Calculated properties

crystal	symmetry	case	functional	remark	ΔE_f [eV]
AlGa5InSb7	#8	neutral Ga vacancy defect (site 3 of 5), 42-atom cell, from the pure elements	DFT-r2SCAN	-	2.48
Ga8AsSb7	Amm2	neutral Ga interstitial, 32-atom cell, from the pure elements	PET-OMat-S (machine-learned potential)	-	1.27
As2B5InN4	#8	neutral B vacancy defect (site 2 of 5), 36-atom cell, from the pure elements	DFT-HSE06	doubtful: it includes the strain energy of another functional's geometry	-0.80
Ge4La2MgRh3	#115	neutral Rh antisite on the Ge site (site 1 of 3), 30-atom cell, from the pure elements	optB88-vdW	doubtful: it includes the strain energy of another functional's geometry	0.96
C4MoNb2Ti	#119	neutral Ti antisite on the Nb site (site 2 of 2), 32-atom cell, from the pure elements	r2SCAN+SOC	-	-0.97
AgAs2LiRa	#119	neutral Ra vacancy defect, 25-atom cell, from the pure elements	DFT-HSE06	doubtful: it includes the strain energy of another functional's geometry	3.43
GaGeSb	#164	neutral Sb vacancy defect, 24-atom cell, from the pure elements	DFT-HSE06	doubtful: it includes the strain energy of another functional's geometry	2.49
BiSbSeTe2	-	neutral Se antisite on the Sb site (next to 1 Se and 5 Te) in a sheet, 20-atom cell, from the pure elements	DFT-r2SCAN	-	1.12
BiIn2Ni8	#123	neutral Ni vacancy defect (site 3 of 3), 44-atom cell, from the pure elements	BEEF-vdW	doubtful: it includes the strain energy of another functional's geometry	0.25
Al2C4Ta5W	#164	neutral Ta self-interstitial, 48-atom cell, from the pure elements	DFT-r2SCAN	doubtful: the cells may differ in a second way, such as a distortion that only some of them made, so their differences needn't come from the stated change	2.46
CRb	#62	neutral He interstitial, 32-atom cell, Rb-rich	PET-OMat-S+D3(BJ) (machine-learned potential)	-	-0.01
AuLaN	#129	neutral N vacancy defect, 24-atom cell, from the pure elements	DFT-r2SCAN	-	0.78